Calculated properties

According to DFT-r2SCAN, Sc<sub>3</sub>Rh<sub>4</sub>Ga<sub>8</sub> (Fm-3m) has a Sc 3d partial density of states at the Fermi level per eV per Sc atom of 0.62, a Rh 4d partial density of states at the Fermi level per eV per Rh atom of 0.34, a Ga 4s partial density of states at the Fermi level per eV per Ga atom of 0.056 and a Ga 4p partial density of states at the Fermi level per eV per Ga atom of 0.20.

According to DFT-r2SCAN, Ni2TaGa (P63/mmc) has a Ni 3d partial density of states at the Fermi level per eV per Ni atom of 0.56, a Ta 5d partial density of states at the Fermi level per eV per Ta atom of 0.76, a Ga 4s partial density of states at the Fermi level per eV per Ga atom of 0.009 and a Ga 4p partial density of states at the Fermi level per eV per Ga atom of 0.31.

According to DFT-r2SCAN, Au2MnAl (P4/mmm) has an Au 5d partial density of states at the Fermi level per eV per Au atom of 0.071, a Mn 3d partial density of states at the Fermi level per eV per Mn atom of 0.30 and an Al 3p partial density of states at the Fermi level per eV per Al atom of 0.29.

According to DFT-r2SCAN, TaFeRuPt (Pmmm) has a Ta 5d partial density of states at the Fermi level per eV per Ta atom of 0.27, a Fe 3d partial density of states at the Fermi level per eV per Fe atom of 0.67, a Ru 4d partial density of states at the Fermi level per eV per Ru atom of 0.43 and a Pt 5d partial density of states at the Fermi level per eV per Pt atom of 0.15.

At the DFT-r2SCAN level, Mn<sub>3</sub>Ni<sub>12</sub>Ge (P4/mmm) shows a Mn 3d partial density of states at the Fermi level per eV per Mn atom of 0.20, a Ni 3d partial density of states at the Fermi level per eV per Ni atom of 0.53, a Ge 4s partial density of states at the Fermi level per eV per Ge atom of 0.045 and a Ge 4p partial density of states at the Fermi level per eV per Ge atom of 0.25.

According to DFT-r2SCAN, Ca<sub>5</sub>Ag<sub>2</sub>Ga (I4/mcm) has a Ca 3d partial density of states at the Fermi level per eV per Ca atom of 0.49, an Ag 4d partial density of states at the Fermi level per eV per Ag atom of 0.028, a Ga 4s partial density of states at the Fermi level per eV per Ga atom of 0.025 and a Ga 4p partial density of states at the Fermi level per eV per Ga atom of 0.81.

According to DFT-r2SCAN, Zr<sub>5</sub>Si<sub>4</sub> (P6<sub>3</sub>/mcm) has a Zr 4d partial density of states at the Fermi level per eV per Zr atom of 0.60 and a Si 3p partial density of states at the Fermi level per eV per Si atom of 0.14.

At the DFT-r2SCAN level, Yb2CuGe6 (Amm2) shows an Yb 5d partial density of states at the Fermi level per eV per Yb atom of 0.38, an Yb 4f partial density of states at the Fermi level per eV per Yb atom of 1.21, a Cu 3d partial density of states at the Fermi level per eV per Cu atom of 0.086, a Ge 4s partial density of states at the Fermi level per eV per Ge atom of 0.032 and a Ge 4p partial density of states at the Fermi level per eV per Ge atom of 0.27.

According to DFT-r2SCAN, La3Au4Ge2 (C2/m) has a La 5d partial density of states at the Fermi level per eV per La atom of 0.35, a La 4f partial density of states at the Fermi level per eV per La atom of 0.054, an Au 5d partial density of states at the Fermi level per eV per Au atom of 0.030, a Ge 4s partial density of states at the Fermi level per eV per Ge atom of 0.010 and a Ge 4p partial density of states at the Fermi level per eV per Ge atom of 0.17.

According to DFT-r2SCAN, Hf2NiIr5 (Pbam) has a Hf 5d partial density of states at the Fermi level per eV per Hf atom of 0.24, a Ni 3d partial density of states at the Fermi level per eV per Ni atom of 0.58 and an Ir 5d partial density of states at the Fermi level per eV per Ir atom of 0.55.

At the DFT-r2SCAN level, CaAu<sub>5</sub>Al<sub>2</sub> (Immm) shows a Ca 3d partial density of states at the Fermi level per eV per Ca atom of 0.31, an Au 5d partial density of states at the Fermi level per eV per Au atom of 0.075 and an Al 3p partial density of states at the Fermi level per eV per Al atom of 0.40.

According to r2SCAN+U, Cu<sub>2</sub>V<sub>6</sub>O<sub>15</sub> (P-1) has a Cu 3d partial density of states at the Fermi level per eV per Cu atom of 0.042, a V 3d partial density of states at the Fermi level per eV per V atom of 0.39 and an O 2p partial density of states at the Fermi level per eV per O atom of 0.042.